First-principles data

TlB2N2 (Pmc21)
functional: r2SCAN+rVV10
theoretical electronic band gap: 0.00 eV

rhombohedral calcium carbodiimide (No. 166)
functional: GW (G0W0 from r2SCAN)
theoretical electronic band gap: 5.96 eV

orthorhombic SiNCl (No. 59)
functional: HSE06
theoretical electronic band gap: 4.20 eV

tetragonal AgInGeSe4 (No. 82)
functional: r2SCAN+rVV10
theoretical electronic band gap: 1.36 eV
experiment: AgInGeSe4 (tetragonal): band gap 1.58 eV

rhombohedral Fe3V3AsTe3 (No. 160)
functional: HSE06
theoretical electronic band gap: 0.00 eV

Mg4SbBr5 (C2/m)
functional: HSE06
theoretical electronic band gap: 0.96 eV

cubic GeNF (No. 198)
functional: HSE06
theoretical electronic band gap: 3.44 eV

double perovskite Cs2KScCl6
functional: r2SCAN+rVV10
theoretical electronic band gap: 4.55 eV